Calculated properties

[revTPSS] baddeleyite-type NOTa, +3% [100] uniaxial strain: calculated E_gap = 2.0 eV [experiment: unstrained NOTa (P21/c): band gap 2.4 eV]